Computed values

* ferroelectric LiNbO₃ (space group #161), Pb on the Li site: DD-RSH-CAM (remark: this charge state isn't settled) dNN(Pb–O) at q = +3 2.08 angstrom, Δr(Pb) from the lattice site, q = +3 0.08 angstrom, dNN(Pb–O) at q = +1 2.32 angstrom, Δr(Pb) from the lattice site, q = +1 0.41 angstrom
* rutile TiO₂, Pb on the Ti site: HSE dNN(Pb–O) at q = 0 2.10 angstrom, Δr(Pb) from the lattice site, q = 0 0.00 angstrom, dNN(Pb–O) at q = -2 2.25 angstrom, Δr(Pb) from the lattice site, q = -2 0.00 angstrom
* cubic Dy₂O₃, Pb on the Dy site, 8a site, CN = 6 (O), d_avg = 2.28 Å: HSE dNN(Pb–O) at q = +1 2.18 angstrom, Δr(Pb) from the lattice site, q = +1 0.00 angstrom, dNN(Pb–O) at q = -1 2.47 angstrom, Δr(Pb) from the lattice site, q = -1 0.00 angstrom